Computed values

When Ce₂ScLuO₆ (P3m1) is calculated with SevenNet-l3i5 (machine-learned potential), the second-order elastic constant C11 is 172.6 GPa, the second-order elastic constant C12 is 121.2 GPa, the second-order elastic constant C13 is 59.99 GPa, the second-order elastic constant C33 is 93.29 GPa and the second-order elastic constant C44 is 52.14 GPa. We ran vdW-DF-C09 on tantalum tetratelluride (P4/mcc) (remark: doubtful: differences from other cells or methods may come from unequal k-meshes, smearings or other settings) and found that its second-order elastic constant C11 is 95.86 GPa, its second-order elastic constant C12 is 31.69 GPa, its second-order elastic constant C13 is 18.75 GPa, its second-order elastic constant C33 is 79.48 GPa and its second-order elastic constant C44 is -2.30 GPa. We ran SevenNet-0 (machine-learned potential) on Co₃NiSiSn (P3m1) and found that its second-order elastic constant C11 is 254.2 GPa, its second-order elastic constant C12 is 217.8 GPa, its second-order elastic constant C13 is 132.0 GPa, its second-order elastic constant C33 is 235.3 GPa and its second-order elastic constant C44 is 35.60 GPa. When Pb₃Si₇ (I-4m2) is calculated with PET-OMat-S (machine-learned potential), the second-order elastic constant C11 is 85.47 GPa, the second-order elastic constant C12 is 30.69 GPa, the second-order elastic constant C13 is 46.18 GPa, the second-order elastic constant C33 is 86.46 GPa and the second-order elastic constant C44 is -23.86 GPa. When Cu2Co3 (P-3m1) is calculated with EAM (force field), the second-order elastic constant C11 is 116.3 GPa, the second-order elastic constant C12 is 154.8 GPa, the second-order elastic constant C13 is 75.60 GPa, the second-order elastic constant C33 is 220.5 GPa and the second-order elastic constant C44 is -2.43 GPa. When NiPtCuAl (F-43m) is calculated with PET-OMat-S (machine-learned potential), the second-order elastic constant C11 is 154.3 GPa, the second-order elastic constant C12 is 183.1 GPa and the second-order elastic constant C44 is 95.17 GPa. Experiment gives Pd (Fm-3m) a C11 of 227.1 GPa (single crystal, 300 K), a C12 of 173 GPa (fcc) and a C44 of 71.73 GPa (fcc, single crystal, 300 K, adiabatic). We ran GFN1-xTB (tight binding) on palladium and found that its second-order elastic constant C11 is 149.1 GPa, its second-order elastic constant C12 is 150.8 GPa and its second-order elastic constant C44 is 17.23 GPa. When PbLa₃As₃S (P-6m2) is calculated with MACE-MPA-0 (machine-learned potential) (remark: doubtful: the cell is unstable against strain in DFT), the second-order elastic constant C11 is 55.78 GPa, the second-order elastic constant C12 is 96.75 GPa, the second-order elastic constant C13 is 25.12 GPa, the second-order elastic constant C33 is 112.9 GPa and the second-order elastic constant C44 is 10.21 GPa. When RbMg₂AsSe (I-4m2) is calculated with PET-OMAD-S+D3(BJ) (machine-learned potential), the second-order elastic constant C11 is 39.51 GPa, the second-order elastic constant C12 is 45.28 GPa, the second-order elastic constant C13 is 14.79 GPa, the second-order elastic constant C33 is 69.66 GPa and the second-order elastic constant C44 is -8.29 GPa. We ran DFT-LDA on silver (I4/mmm) (remark: doubtful: the cell is unstable against strain in DFT) and found that its second-order elastic constant C11 is 122.1 GPa, its second-order elastic constant C12 is 145.9 GPa, its second-order elastic constant C13 is 128.9 GPa, its second-order elastic constant C33 is 164.2 GPa and its second-order elastic constant C44 is 63.18 GPa. We ran PET-OMAD-S (machine-learned potential) on AsGa₂AlSb₄ (P-4m2) and found that its second-order elastic constant C11 is 65.67 GPa, its second-order elastic constant C12 is 35.57 GPa, its second-order elastic constant C13 is 40.88 GPa, its second-order elastic constant C33 is 49.84 GPa and its second-order elastic constant C44 is -135.3 GPa. When NbCu (P6₃/mmc) is calculated with MACE-MPA-0 (machine-learned potential), the second-order elastic constant C11 is 114.7 GPa, the second-order elastic constant C12 is 205.8 GPa, the second-order elastic constant C13 is 106.5 GPa, the second-order elastic constant C33 is 145.4 GPa and the second-order elastic constant C44 is 27.73 GPa. When AuSn₂ (Fm-3m) (at the lattice parameters of IrSn₂) is calculated with CHGNet 0.3.0 (machine-learned potential), the second-order elastic constant C11 is 151.5 GPa, the second-order elastic constant C12 is 141.4 GPa and the second-order elastic constant C44 is -9.74 GPa. We ran SevenNet-l3i5 (machine-learned potential) on CdAl2SiO6 (P-6m2) (remark: doubtful: it relaxed to a cell whose proportions differ from the given one's by over 8%) and found that its second-order elastic constant C11 is 54.26 GPa, its second-order elastic constant C12 is 350.4 GPa, its second-order elastic constant C13 is 22.84 GPa, its second-order elastic constant C33 is 20.70 GPa and its second-order elastic constant C44 is 10.63 GPa. We ran GGA-PBEsol on LaScO3 (P-3m1) (remark: doubtful: the cell is unstable against strain in DFT) and found that its second-order elastic constant C11 is 181.9 GPa, its second-order elastic constant C12 is 184.7 GPa, its second-order elastic constant C13 is 100.6 GPa, its second-order elastic constant C33 is 163.0 GPa and its second-order elastic constant C44 is 67.51 GPa. We ran PET-MAD-S 1.6 (machine-learned potential) on Rb5AuSe3 (P-62m) (on the lattice of Rb5AgSe3) and found that its second-order elastic constant C11 is 24.26 GPa, its second-order elastic constant C12 is 20.27 GPa, its second-order elastic constant C13 is 0.12 GPa, its second-order elastic constant C33 is 17.80 GPa and its second-order elastic constant C44 is -1.06 GPa. When YGa₂Al₃N₆ (P3m1) is calculated with r2SCAN meta-GGA (remark: doubtful: the cell is unstable against strain in DFT), the second-order elastic constant C11 is 317.5 GPa, the second-order elastic constant C12 is 109.1 GPa, the second-order elastic constant C13 is 96.44 GPa, the second-order elastic constant C33 is 361.7 GPa and the second-order elastic constant C44 is -135.0 GPa. When Fe₅Pd (P-3m1) is calculated with MACE-MPA-0 (machine-learned potential), the second-order elastic constant C11 is 212.2 GPa, the second-order elastic constant C12 is 101.1 GPa, the second-order elastic constant C13 is 67.00 GPa, the second-order elastic constant C33 is 222.1 GPa and the second-order elastic constant C44 is 20.37 GPa. When Hf (Im-3m) is calculated with PET-MAD-S 1.6 (machine-learned potential) (remark: doubtful: the cell is unstable against strain in DFT), the second-order elastic constant C11 is 30.06 GPa, the second-order elastic constant C12 is 110.8 GPa and the second-order elastic constant C44 is 63.56 GPa. When PdPtS₂ (P-3m1) is calculated with MACE-MPA-0 (machine-learned potential) (remark: doubtful: the cell is unstable against strain in DFT), the second-order elastic constant C11 is 48.68 GPa, the second-order elastic constant C12 is 125.5 GPa, the second-order elastic constant C13 is 102.9 GPa, the second-order elastic constant C33 is 152.3 GPa and the second-order elastic constant C44 is -20.13 GPa. When β-TaRu is calculated with optB88-vdW (remark: doubtful: the cell is unstable against strain in DFT), the second-order elastic constant C11 is 133.8 GPa, the second-order elastic constant C12 is 311.4 GPa and the second-order elastic constant C44 is 77.81 GPa. We ran MACE-MPA-0+D3(BJ) (machine-learned potential) on ZnSnO₂ (P4mm) (remark: doubtful: the cell is unstable against strain in DFT) and found that its second-order elastic constant C11 is 101.3 GPa, its second-order elastic constant C12 is 63.91 GPa, its second-order elastic constant C13 is 6.50 GPa, its second-order elastic constant C33 is 17.69 GPa and its second-order elastic constant C44 is -1.99 GPa. When Mn₃Ni₅ (Im-3m) is calculated with PET-OMat-S (machine-learned potential), the second-order elastic constant C11 is 144.9 GPa, the second-order elastic constant C12 is 162.4 GPa and the second-order elastic constant C44 is 119.8 GPa. When ZnRuPBi (R3m) is calculated with SevenNet-0 (machine-learned potential), the second-order elastic constant C11 is 53.52 GPa, the second-order elastic constant C12 is 70.29 GPa, the second-order elastic constant C13 is 28.24 GPa, the second-order elastic constant C33 is 69.84 GPa and the second-order elastic constant C44 is 0.78 GPa.